Simulation summary

| formula | symmetry | case | theory | result |
|---|---|---|---|---|
| intermetallic Ca3Mg2In2 | No. 71 | (100) surface plane, 9.3 Å thick layer | BLYP | density of electronic states g(E) within roughly 0.2 eV on either side of the Fermi level 0.699 states/eV per atom |
| LaIrSn | P-62m | (10-10) surface, 19.3 Å film | r²SCAN | density of electronic states g(E) within roughly 0.2 eV on either side of the Fermi level 0.681 states/eV per atom |
| CaMgY2 | P4/mmm | - | WC | density of electronic states g(E) within roughly 0.2 eV on either side of the Fermi level 1.183 states/eV per atom; average Fermi velocity 1.804 10⁵ m/s |
| intermetallic PdNi3 | No. 12 | (010) surface plane, 7.7 Å thick layer | r²SCAN | density of electronic states g(E) within roughly 0.2 eV on either side of the Fermi level 0.935 states/eV per atom; electron spin polarization in an energy window around EF -76.70 %; largest local magnetic moment (spin contribution) 1.037 Bohr magnetons |
| intermetallic Ta3Ru | No. 225 | (110) surface plane, 6.8 Å thick layer | r2SCAN+SOC | density of electronic states g(E) within roughly 0.2 eV on either side of the Fermi level 0.950 states/eV per atom |
| intermetallic MgYPd2 | No. 123 | - | LDA | density of electronic states g(E) within roughly 0.2 eV on either side of the Fermi level 0.398 states/eV per atom; average Fermi velocity 6.649 10⁵ m/s |
| intermetallic SrPt2GaAl | No. 119 | - | r²SCAN | density of electronic states g(E) within roughly 0.2 eV on either side of the Fermi level 0.439 states/eV per atom |
| Hf5MoRu4 | P4/mmm | (101) surface, 12.6 Å film | vdW-DF-C09 | density of electronic states g(E) within roughly 0.2 eV on either side of the Fermi level 0.586 states/eV per atom |